Simulation summary

MS2 gives NaCl a calculated electronic band gap of 5.93 eV. When NaCl (Fm-3m) is measured, the band gap is 8.44 eV (rock salt (B1)).
r2SCAN meta-GGA predicts that W3Hf4MoSi8 (Pm) (remark: doubtful: it relaxed to a cell whose proportions differ from the given one's by over 8%) has a density of electronic states g(E) within roughly 0.4 eV on either side of the Fermi level of 0.483 states/eV per atom.
LDA (VWN) gives WVP₂I₂ (P6̄m2, hexagonal) a density of electronic states g(E) within roughly 0.2 eV on either side of the Fermi level of 1.113 states/eV per atom.
vdW-DF-C09 gives In₂BSb₃ (P3̄m1, trigonal) a density of electronic states g(E) within roughly 0.2 eV on either side of the Fermi level of 0.431 states/eV per atom.